Simulation summary

According to r²SCAN+rVV10, the ligand transfer F* + NbCl5 → Cl* + NbFCl4, which hands Cl to a top Al atom (originally bonded to 3 O and 3 F) on fluorinated alpha-Al2O3(0001), 15.3 F/nm² (cell area 1.37 nm²) (remark: not checked against measurements) has an adsorption energy of the reactant in the initial state, negative when bound of -0.37 eV and a ΔE_rxn (separated reactants → separated products, lowest-energy surface configuration found) of 0.90 eV. According to r2SCAN, an O atom (bonded to 1 Ga and 3 Zn at 1.87 to 2.05 Å) in a-GaZnO (Ga:Zn = 1:2) (no defects, quench #1) (remark: such values missed their lab check; a learned potential made the glass) has a C_Q (e²qQ/h) of ¹⁷O of -3.06 MHz and an EFG asymmetry parameter η of 0.50. According to transition-state theory on rev-vdW-DF2//r²SCAN+rVV10, the reaction [C5H9O2]* + HfCp(NMe2)3 → NMe2* + [C5H9O2]Hf(C5H5)(NMe2)2* (HfCp(NMe2)3 = (cyclopentadienyl)tris(dimethylamido)hafnium) at a full inhibitor layer of pivalic acid (bound by tBuCOOH + OH* → C5H9O2* + H2O; 3.3 per nm²), less one molecule per cell, on amorphous HfO2 surface with an OH density of 6.7 nm⁻² (A = 1.19 nm², P = 10 Pa) (remark: not checked against measurements; a product has no bond to the surface, and might desorb; an unconfirmed saddle; one patch of a glass that a learned potential made; with estimated vibrations) has a base-10 logarithm of the reverse rate coefficient in s⁻¹ at 250 °C of -5.2. According to PBEsol on r²SCAN+rVV10 geometries, a coherent, periodic (110) multilayer of perovskite-phase SrTiO3 and LaAlO3 (1 and 1 cation planes in turn, stress-free, space group Pmma, pseudocubic axes a ≤ b) (remark: not checked against measurements) has an average BEC of Sr along a of 2.71 e, an average Born dynamical charge of Sr along b of 2.71 e, a mean Z*_cc(Sr) of 2.54 e, an average BEC of La along a of 4.21 e, an average Born dynamical charge of La along b of 4.21 e and a mean Z*_cc(La) of 4.36 e. According to r²SCAN+rVV10, Mg-Ti co-doped wurtzite AlN with 8.33% Mg and 8.33% Ti on the cation sites ((0001) film, ε_xx = ε_yy = -2%, single SQS cell (Al40Mg4Ti4N48)) has a theoretical density of 3.394 g/cm³, an effective polar phonon frequency for E ⊥ c of 678 cm-1 and an effective polar phonon frequency (∥ c) of 600 cm-1. At the r2SCAN level, Ru on Ta's site in Ta4N3 [I4/mmm] (an ordered alloy, the lowest of the inequivalent sites, rich limits set by the pure elements or spontaneous vacancies, ignoring other compounds) (remark: not checked against measurements) shows a Ru impurity formation energy in the Ta-rich limit, referenced to bulk Ru of 1.92 eV and a Ru impurity formation energy in the N-rich limit, referenced to bulk Ru of 1.64 eV. According to harmonic transition-state theory on RPBE//rev-vdW-DF2, the surface reaction MoOCl4_ads → MoCl4_ads + O_ads on Mo(110) with 5.3 × 10¹⁴ cm⁻² of preadsorbed H (A = 1.12 nm²) (remark: the saddle has no imaginary mode on a rigid slab; may be too fast, as any rise to the separated fragments isn't counted) has a log₁₀ of the reaction probability per gas-surface collision at 300 °C, without blocking by the layer of 0.0. According to PBEsol on HSE06 geometries, F on O's site next to a vacancy of Si in Si2N2O [Cmc21] (charge -2, spin 1/2, about C1 symmetry, nucleus: N with 2 Si at 1.68 Å, with the most spin) has an isotropic part of the nitrogen-14 hyperfine tensor of 38.5 MHz, a ¹⁴N anisotropic hyperfine constant b (A∥ = a + 2b) of 28.8 MHz, an e²Qq/h (¹⁴N) of 3.82 MHz and a ∫(ρ↑ − ρ↓) dV over the atom's Voronoi cell of 0.618 electrons. According to ωB97M-V//ωB97X-D3(BJ), gaseous TiOCl⁺ (cation of: chlorooxotitanium) has a multiplicity of the electronic ground state of 1. At the HSE06-D3(BJ)//r²SCAN+rVV10 level, the reaction OH* + aniline → NHPh* + H2O on Si(100)-(2×1) with one Si–OH and one Si–H per dimer and all Si–OH sites along the same edge of the row (supercell area of 1.18 nm²) (remark: not checked against measurements) shows a reaction energy to the adsorbed products, relative to the separated reactants of -0.41 eV, a reaction energy from the separated reactants to the separated products of 0.17 eV and a desorption energy of the gaseous by-product of 0.59 eV. At the RPBE//r²SCAN+rVV10 level, the reaction Ga(DME)* + 3 F* → Ga vacancy + GaF3(DME)(g) (DME = 1,2-dimethoxyethane) at a top Ga atom (originally bonded to 3 F and 2 O) on fluorinated β-Ga2O3(010), with 11.6 F per nm² (1.37 nm² cell) (remark: not checked against measurements; the surface is metastable, as it has a lower form) shows a desorption energy of the volatile etch product of 1.55 eV. According to LAK on r²SCAN geometries, a Zn atom (bonded to 3 O and 1 H; to 4 O without the defect; 1.71 Å from the defect) at an O vacancy holding one H (charge +1; as H on metal; the missing O was bonded to 1 In, 1 Ga and 2 Zn; nearest metals Ga at 1.9 Å, Zn at 2.1 Å, Zn at 2.5 Å, In at 2.6 Å and Ga at 3.5 Å) in a-InGaZnO4 obtained at a quenching rate of 3 K ps⁻¹ (remark: such values missed their lab check; a learned potential made the glass) has a ⁶⁷Zn quadrupole coupling constant (C_Q) of 13.3 MHz. According to B2GP-PLYP-D3(BJ)//ωB97X-D3(BJ), the gas-phase dissociation SiPh(OMe) → SiPh + OCH3 (remark: not checked against measurements) has a bond dissociation energy at 0 K of 4.66 eV. According to detailed balance with unit sticking on r²SCAN+rVV10//rev-vdW-DF2, H2O adsorbed on tetragonal MoSi2(110) with mixed Mo/Si termination (remark: the same calculation in rev-vdW-DF2 missed its lab check on binding energies) has a log10(k_d/s⁻¹) for desorption at 200 °C of 7.2, a log10(k_d/s⁻¹) for desorption at 300 °C of 8.5 and a log10(k_d/s⁻¹) for desorption at 400 °C of 9.4. At the r²SCAN+rVV10 level, antipolar orthorhombic (Pbca) Hf0.5Zr0.5O2 with La on 6.25% of the cation sites and compensating vacancies on 1.56% of the O sites (clamped to the polar phase's (001) plane at -1% biaxial strain, in its own lowest orientation, one quasi-random Hf15Zr15La2O63 cell) shows an average AIM (Bader) charge of La of 2.13 e, an average AIM (Bader) charge of Hf of 2.73 e, an average AIM (Bader) charge of Zr of 2.68 e and an average AIM (Bader) charge of O of -1.35 e. According to HSE06 on r²SCAN geometries, an O atom (neighbours Ga at 1.86 Å (which has 4 O), Ga at 1.87 Å (4 O), Zn at 2.01 Å (4 O); 2.56 Å from the defect) at interstitial H (charge 0; as H on metal; nearest metals Zn at 1.7 Å, Zn at 2.0 Å, Ga at 3.0 Å, Ga at 3.1 Å and Ga at 3.1 Å) in a-GaZnO (Ga:Zn = 1:1) (remark: a learned potential made the glass; this form is never the stable one in HSE06) has a s-channel spin population in the atom's projector augmented-wave sphere of 0.007 electrons and a p-projected spin density integrated over the atomic PAW sphere of 0.083 electrons.